Calculated properties

Within ωB97M-V/SMD//B3LYP-D4, Al-N hydrolysis TS in water, AlCl₂(H₂O)-NH₂ cluster model of AlN (3 further explicit waters, in pure water, hydrolysis; at this point: Al-N breaks) is found to have a Al-N Wiberg bond order (bond to the leaving group) of 0.11, an intrinsic atomic orbital charge on the central Al of 1.22 e and an intrinsic atomic orbital charge on the leaving N of -0.84 e.